Computed values

Formula & Space group & Functional & Energy of a C2/m polymorph relative to this structure [eV/atom] \\
\hline
iridium(III) iodide & Fddd & rev-vdW-DF2 & 0.002 \\